When Zr2InSiN5 (P4/ncc) is calculated with r2SCAN, the cell volume per atom is 11.7 A^3/atom. When Co2Fe4Li5As6 (P4mm) is calculated with r2SCAN, the site magnetic moment (max.) is 2.78 Bohr magnetons, the μ_0M_s is 0.00 T, the absolute value of the spin polarization at EF is 0.00 % and the FM stabilisation energy against the most favourable competing order is -61 meV per magnetic atom. We ran r2SCAN on Co2Be (I4/mcm) and found that its volumetric mass density is 7.44 g/cm^3, its energy relative to the most stable decomposition products is 49 meV per atom, its cohesive energy Ec is 4.49 eV per atom and its electronic density of states at the Fermi level N(EF) is 0.72 per eV per atom. When Al4Nb3O13F (P3) is calculated with G0W0 with the Bethe-Salpeter equation (from r2SCAN) (remark: estimated for the indirect exciton, with the direct one at 4.33 eV), the calculated optical gap E_opt from G_0W_0 plus the Bethe-Salpeter equation is 4.23 eV. We ran r2SCAN+rVV10 on Ni2InSb3 (P3) and found that its heat of formation is -0.19 eV per atom. When PtNi4Co4 (I4/mmm) is calculated with r2SCAN, the site magnetic moment (max.) is 2.01 Bohr magnetons, the μ_0M_s is 1.23 T, the absolute value of the spin polarization at EF is 70 % and the FM stabilisation energy against the most favourable competing order is 102 meV per magnetic atom. We ran r2SCAN on Al2Si2O7 (P-1) and found that its heat of formation is -3.03 eV per atom. As measured, Al2Si2O7 (metakaolinite) has a formation enthalpy of -3341 kJ/mol (298 K). When NbCrO5 (Pbcm) is calculated with r2SCAN+U+rVV10, the volumetric mass density is 4.71 g/cm^3 and the energy relative to the most stable decomposition products is 6 meV per atom. When NiTeO4 (I4_1md) is calculated with r2SCAN+U, the heat of formation is -1.19 eV per atom. We ran r2SCAN on the (011) surface of NiSnSb2 (Immm) (no spin) and found that its specific surface energy is 0.62 J m-2. When Sn2Mo3Ti (P4_2/mmc) is calculated with r2SCAN, the net spin moment is 0.00 Bohr magnetons per atom. When Sn4Mn3Li8O15 (C2/m) is calculated with r2SCAN+U, the site magnetic moment (max.) is 4.22 Bohr magnetons, the μ_0M_s is 0.00 T and the FM stabilisation energy against the most favourable competing order is -22 meV per magnetic atom. When Mn4ZnO5 (I-4) is calculated with r2SCAN+U, the net spin moment is 0.00 Bohr magnetons per atom. We ran r2SCAN+U on Fe6BaO10 (F23) and found that its energy gain of the lowest magnetic state found (collinear or noncollinear) over the trial's own order is 11.6 meV per magnetic atom, its frozen-geometry noncollinear (NCL) energy gain is 15.6 meV per magnetic atom, its angle between the closest noncollinear magnetic moments is 132 degrees, its E(lowest collinear) − E(noncollinear) is 11.6 meV per magnetic atom, its E(lowest coplanar or collinear) − E(noncoplanar) is 3.9 meV per magnetic atom and its stabilization energy of the lowest collinear or noncollinear state relative to the ferromagnet is 275 meV per magnetic atom. We ran r2SCAN on V6RuTl (Pm-3) and found that its elastic shear modulus is 80 GPa and its E is 211 GPa. When Ti3AlP4 (P2/m) is calculated with r2SCAN+rVV10, the net spin moment is 0.00 Bohr magnetons per atom. When MnLa2SrO6 (Cc) is calculated with r2SCAN+U, the net spin moment is 0.00 Bohr magnetons per atom. When the (112) FeCuYBaO5 surface (P4/nmm) is calculated with r2SCAN+U, the specific surface energy is 1.02 J m-2. When Fe6NbTi3Sb4 (Cmm2) is calculated with r2SCAN (remark: the magnetic order is undecided), the net spin moment is 0.18 Bohr magnetons per atom. We ran r2SCAN on Zr12Ti3CrRu8O4 (R-3m) and found that its volumetric mass density is 8.06 g/cm^3, its energy relative to the most stable decomposition products is 60 meV per atom, its cohesive energy Ec is 6.49 eV per atom and its electronic density of states at the Fermi level N(EF) is 0.61 per eV per atom. When the (01-12) surface of Th2PaAuAs2 (P-3m1) is calculated with r2SCAN+rVV10, the specific surface energy is 1.15 J m-2. When the (0001) MgTe surface (R-3m) is calculated with r2SCAN+rVV10, the specific surface energy is 0.06 J m-2. When CrGaGeS5 (P3m1) is calculated with r2SCAN+rVV10, the heat of formation is -0.56 eV per atom. When In3NbS6 (Imm2) is calculated with r2SCAN+rVV10, the net spin moment is 0.00 Bohr magnetons per atom. We ran r2SCAN+U+rVV10 on PrCu3ScTc3O12 (P2/c) and found that its heat of formation is -2.03 eV per atom. We ran r2SCAN on VInO4-III and found that its volumetric mass density is 4.69 g/cm^3, its energy relative to the most stable decomposition products is -44 meV per atom and its cohesive energy Ec is 5.35 eV per atom. In experiments on VInO4 (phase not stated), the density is 4.61 g/cm³ (crystalline phase). We ran the RPA on the bulk modulus (on r2SCAN's orbitals) on BaO (F-43m) and found that its RPA bulk modulus is 52 GPa. Measurements on BaO (Fm-3m) find a bulk modulus of 72 GPa (adiabatic). We ran r2SCAN+U on MnLiNa4OF5 (R3m) and found that its net spin moment is 0.00 Bohr magnetons per atom. When OsCrSr2O6 (I4/m) is calculated with r2SCAN+U, the volumetric mass density is 7.16 g/cm^3. We ran r2SCAN on Be2Sb2O7 (P-1) and found that its elastic shear modulus is 84 GPa and its E is 215 GPa. When UBi2O6 (Pca2_1) is calculated with r2SCAN, the bulk modulus B0 is 41 GPa. We ran r2SCAN+rVV10 on the (103) chalcopyrite ZnGeSb2 surface (remark: may be polar) and found that its specific surface energy is 0.78 J m-2.